α-cristobalite SiO2(101) surface with 4.9 single silanols/nm², etch step (*O)SiF2(CH3) + HF(g) + NH3(g) → *OH + NH3(g) + SiF3(CH3)(g) (HF breaking the last Si-O back bond, with NH3 as the proton's relay), cell area 1.63 nm²; HSE06-D3(BJ)//r²SCAN+rVV10 (remark: r2SCAN+rVV10 missed its lab check on barriers; a barrierless path may exist; a higher saddle may lie on the way; the saddle covers only a later part of the step); transition-state energy (relative to the separated reactants) -0.88 eV